Simulation summary

* ordered YSc0.5Al0.5N2 [R3m, rhombohedral]: PET-OMAD-S (machine-learned potential) Voigt–Reuss–Hill shear modulus 110.2 GPa, E_VRH 275.8 GPa, single-crystal elastic constant C11 333.1 GPa, single-crystal elastic constant C12 128.7 GPa, single-crystal elastic constant C13 88.58 GPa, single-crystal elastic constant C33 384.9 GPa